{"formula": "Ge diffusion along the coincidence interface of Ir(111) with O-terminated α-quartz SiO2(0001)", "case": "matched at 13:4 surface cells, rotated by 13.9°, SiO2 strained by -0.4% and -0.4%", "xc": "r2SCAN meta-GGA", "remark": "this method missed its lab check; an idealized interface; metastable, as the host can rebuild around the defect", "barrier to germanium migration by an interstitial or interstitialcy mechanism along [-101] [eV]": 1.67, "barrier to germanium migration by an interstitial or interstitialcy mechanism along [1-21] [eV]": 1.67}